{"formula": "amorphous In-Ga-O with In:Ga = 2:1", "case": "In atom (neighbours O at 2.11, 2.12, 2.14 and 2.36 Å; H at 1.78 Å; nearest metal Ga at 3.04 Å; 1.78 Å from the defect) at interstitial H (charge -1; as H on metal; nearest metals In at 1.8 Å, In at 2.0 Å, Ga at 2.4 Å, Ga at 3.3 Å and Ga at 3.6 Å)", "xc": "HSE06 on r2SCAN geometries", "remark": "such values missed their lab check, which had only other elements; a learned potential made the glass; usually not the lowest form at this charge", "¹¹⁵In NQCC (C_Q) [MHz]": -220, "asymmetry parameter η of the electric field gradient tensor": 0.63}
{"formula": "amorphous In-Ga-O with In:Ga = 3:1", "case": "In atom (with a share of the trapped electrons; neighbours O at 2.07, 2.22, 2.23 and 2.34 Å; H at 1.70 Å; nearest metal Ga at 2.88 Å; 1.7 Å from the defect) at an O vacancy with one H 2.3 Å away (charge -1; as H on metal; the missing O was bonded to 4 In; the metals nearest to the vacant site are Ga at 1.6 Å, In at 2.2 Å, In at 2.3 Å, In at 2.6 Å and In at 3.7 Å)", "xc": "HSE06 on r2SCAN geometries", "remark": "such values missed their lab check, which had only other elements; a learned potential made the glass; it may ionize in a larger cell; metals trap two of the electrons, and in HSE06 such forms are almost never as stable as charge +1", "¹¹⁵In NQCC (C_Q) [MHz]": -524, "asymmetry parameter η of the electric field gradient tensor": 0.45}
{"formula": "amorphous In-Zn-O with In:Zn = 2:1", "case": "In atom (with a share of the trapped electrons; neighbours O at 2.20, 2.26, 2.30 and 2.53 Å; nearest metal Zn at 2.80 Å; 2.45 Å from the defect) at interstitial H (charge -1; as a hydroxyl; nearest metals In at 2.4 Å, In at 2.7 Å, In at 2.7 Å, In at 2.8 Å and Zn at 2.8 Å)", "xc": "HSE06 on r2SCAN geometries", "remark": "such values missed their lab check, which had only other elements; a learned potential made the glass; the structure isn't a minimum in HSE06; it may ionize in a larger cell; metals trap two of the electrons, and in HSE06 such forms are almost never as stable as charge +1", "¹¹⁵In NQCC (C_Q) [MHz]": -344, "asymmetry parameter η of the electric field gradient tensor": 0.57}
{"formula": "amorphous In-Ga oxide (In:Ga = 1:1)", "case": "In atom (bonded to 6 O; 2.49 Å from the defect) at interstitial H (charge -1; as a hydroxyl; nearest metals In at 2.5 Å, In at 2.5 Å, In at 2.6 Å, In at 2.8 Å and Ga at 3.0 Å)", "xc": "r²SCAN", "remark": "such values missed their lab check, which had only other elements; a learned potential made the glass; metals trap two of the electrons, and in HSE06 such forms are almost never as stable as charge +1; includes a lasting rearrangement of the glass", "¹¹⁵In NQCC (C_Q) [MHz]": -228, "asymmetry parameter η of the electric field gradient tensor": 0.77}